Ga solute diffusion along the fcc-Au Σ7 (321)/[-111] symmetric tilt GB | r2SCAN meta-GGA (remark: this method missed its lab check) | ΔE_sub of Ga relative to the most stable Ga state there 0.00 eV | energy of the Ga–vacancy complex on Au sites above the most stable Ga configuration there 0.31 eV | energy of interstitial or interstitialcy Ga above the most favourable Ga configuration there 0.27 eV